Computed values

With DFT-PBEsol, we obtain for Cr2ZrTi2CN4 in Imm2 a total magnetic moment per atom of 0.42 μB per atom.

With DFT-r2SCAN, we obtain for NbCo$_3$NiAg in R3m, No. 160 a total magnetic moment per atom of 0.70 μB per atom.

Calculations on Ta$_3$MnFe$_2$ in P4/mmm, No. 123 with AM05 (remark: doubtful) yield a total magnetic moment per atom of 0.28 μB per atom.

Calculations on Ca$_3$Fe$_2$O$_5$Br$_2$ in I4/mmm, No. 139 (using the Ca$_3$Fe$_2$O$_5$Cl$_2$ cell parameters) with DFT-r2SCAN yield a total magnetic moment per atom of 0.77 μB per atom.

With DFT-r2SCAN, we obtain for IrCo11 in P-62m a total magnetic moment per atom of 1.65 μB per atom.

With DFT-PBEsol, we obtain for Mg$_2$VSb$_3$ in Cmc2$_1$, No. 36 (using the Mg$_2$PSb$_3$ cell parameters) a total magnetic moment per atom of 0.22 μB per atom.

With DFT-r2SCAN, we obtain for Fe$_2$Ir$_4$Pt$_3$ in C2/m, No. 12 (remark: not the ground state) a total magnetic moment per atom of 0.80 μB per atom.

Calculations on β-O in R-3m (at 1 GPa) with TPSS yield a total magnetic moment per atom of 1.00 μB per atom.

With PBEsol+SOC, we obtain for CaMnO$_3$ in Cmcm, No. 63 a total magnetic moment per atom of 0.60 μB per atom.

Calculations on Fe$_3$RhNi$_8$ in C2/m, No. 12 with DFT-PBEsol yield a total magnetic moment per atom of 1.18 μB per atom.

With DFT-r2SCAN, we obtain for Zn$_4$MnSe$_4$Te in I-4, No. 82 a total magnetic moment per atom of 0.50 μB per atom.

Calculations on NiPtAuZn in P4/mmm, No. 123 (ferromagnetic) with DFT-r2SCAN yield a total magnetic moment per atom of 0.16 μB per atom.

Calculations on Ni$_2$Fe$_2$Co$_2$Pd in Cm, No. 8 (R3m configuration, 0% heteroatomic pairs) with DFT-HSE06 (remark: doubtful: the cells may be in different spin or electronic states, so their differences needn't come from the stated change) yield a total magnetic moment per atom of 1.70 μB per atom.

With DFT-r2SCAN, we obtain for MgInVCl6 in P312 a total magnetic moment per atom of 0.22 μB per atom.

With PBEsol+SOC, we obtain for Fe6 Ge6 U1 in P6/mmm a total magnetic moment per atom of 0.64 μB per atom.

Calculations on TiAu$_4$Zn$_3$ in I4/mmm, No. 139 with DFT-r2SCAN yield a total magnetic moment per atom of 0.16 μB per atom.

With DFT-HSE06, we obtain for PdFe5B2 in Immm (remark: doubtful: it relaxed to a cell whose proportions differ from the given one's by over 8%) a total magnetic moment per atom of 1.79 μB per atom.

With DFT-PBEsol, we obtain for monoclinic NiWO$_4$ ((010) biaxial strain, ε = -2%) a total magnetic moment per atom of 0.33 μB per atom.

Calculations on RbB2VO6 in Pmn21 with PBE+U yield a total magnetic moment per atom of 0.00 μB per atom.

Calculations on Gd2BiO2 in I4/mmm (+4.5% shear strain between [001] and [100]) with EV93 yield a total magnetic moment per atom of 2.79 μB per atom.

With DFT-PBEsol, we obtain for RbZnCrF$_6$ in P312, No. 149 a total magnetic moment per atom of 0.33 μB per atom.

Calculations on HfZrVS$_6$ in P3m1, No. 156 (under +2.25% shear between [11-20] and [1-100]) with rev-vdW-DF2 yield a total magnetic moment per atom of 0.11 μB per atom.

With DFT-PBEsol, we obtain for CrZn$_3$Se$_4$ in P-43m, No. 215 (alternating spin-up and spin-down (111) planes) a total magnetic moment per atom of 0.00 μB per atom.

With MS1, we obtain for CoNi2Li in P4/mmm a total magnetic moment per atom of 0.76 μB per atom.

With vdW-DF-C09, we obtain for NbMn$_8$Ni$_3$ in P3m1, No. 156 a total magnetic moment per atom of 0.00 μB per atom.

Calculations on C$_{12}$H$_{12}$Br$_2$Cl$_2$CuN$_2$ in P-1, No. 2 ((001) biaxial strain, ε$_∥$ = +3%, ε$_⊥$ = 0) with DFT (LDA) yield a total magnetic moment per atom of 0.03 μB per atom.

With DFT (LDA), we obtain for Co$_7$Al in Fm-3m, No. 225 a total magnetic moment per atom of 1.11 μB per atom.

With DFT-PBEsol, we obtain for a sheet of CrPS4 a total magnetic moment per atom of 0.50 μB per atom.

With r²SCAN+rVV10, we obtain for Fe$_5$Si in P-3m1, No. 164 ((0001) biaxial strain, ε = -0.5%) a total magnetic moment per atom of 2.04 μB per atom.

Calculations on FeCo$_3$Ge in Cmcm, No. 63 (P = 6 GPa) with vdW-DF2 yield a total magnetic moment per atom of 1.26 μB per atom.

Calculations on Mg$_3$MnO$_4$ in Pmmm, No. 47 ((010) biaxial strain, ε = +1.6%) with DFT-r2SCAN yield a total magnetic moment per atom of 0.00 μB per atom.

Calculations on BaCrPO₆ in P312 (with the lattice vectors of BaMoPO₆) with DFT-HSE06 yield a total magnetic moment per atom of 0.11 μB per atom.